{"compound": "Os2B3", "space_group": "P63/mmc", "method": "BEEF-vdW", "mean density of states in a window of roughly ±0.2 eV centred on EF [states/eV per atom]": 0.163}